Computed values

| compound | symmetry | functional | result |
|---|---|---|---|
| SnP2O7 | R-3 | HSE06 | theoretical smallest direct gap 6.64 eV |
| Cs9MgAs8Cl7 | P-42m | HSE06 | theoretical smallest direct gap 1.86 eV; theoretical band gap with SOC 1.85 eV |
| orthorhombic NiPd2F6 | Pbca | r2SCAN+U+rVV10 | theoretical smallest direct gap 1.50 eV |
| CaFe3Ti4O12 | Im-3 | r2SCAN+U | theoretical smallest direct gap 1.60 eV |
| monoclinic Zr4Sb2O13 | C2/c | HSE06 | theoretical smallest direct gap 3.87 eV; theoretical band gap with SOC 3.87 eV |
| orthorhombic MgAlPO | Pna2_1 | r2SCAN+rVV10 | theoretical smallest direct gap 3.05 eV |
| trigonal Sb2B3N3TeI | P321 | HSE06 | theoretical smallest direct gap 1.23 eV; theoretical band gap with SOC 0.88 eV |
| Sc2SnO4 | P21/c | r2SCAN+rVV10 | theoretical smallest direct gap 3.18 eV |
| BiBeRuO5 | P-1 | HSE06 | theoretical smallest direct gap 1.13 eV |
| trigonal MgRu2O6 | P-31m | HSE06 | theoretical smallest direct gap 2.03 eV; theoretical density 5.44 g cm⁻³; energy relative to competing phases 41 meV per atom |
| tetragonal ordered CuI0.75Br0.25 | I-42m | HSE06 | theoretical smallest direct gap 2.53 eV |
| rhombohedral FeMoO3 | R-3 | r2SCAN+U | theoretical smallest direct gap 1.68 eV |